Simulation summary

compound  space group  functional  remark  highest spin moment of any atom [μ_B]
V5Te4  I4/m, No. 87  HSE  doubtful  2.544